Computed values

Crystal	Case	Method	Remark	Quadrupole coupling C_Q of ¹¹⁵In [MHz]	Field-gradient asymmetry η
low-density a-InGaZnO4 model with ρ = 4.75 g·cm⁻³	In atom (bonded to 5 O and 1 H; to 6 O without the defect; 1.91 Å from the defect) at an O vacancy holding one H (charge +1; as H on metal; the missing O was bonded to 1 In and 3 Zn; nearest metals Zn at 1.9 Å, In at 1.9 Å, Zn at 2.0 Å, Zn at 3.1 Å and Zn at 3.2 Å)	r2SCAN	such values missed their lab check, which had only other elements; a learned potential made the glass	-122	0.52